Calculated properties

- amorphous InGaZnO4, O atom (bonded to 2 In and 1 Zn; to 2 In, 1 Ga and 1 Zn without the defect; 3.70 Å from the defect) at interstitial H (charge +1; as a hydroxyl; nearest metals Ga at 2.6 Å, In at 2.6 Å, Zn at 2.6 Å, Zn at 2.9 Å and Ga at 3.2 Å): HSE06 on r2SCAN geometries (remark: such values missed their lab check; a learned potential made the glass; includes a lasting rearrangement of the glass) ¹⁷O quadrupole coupling constant (C_Q) 3.45 MHz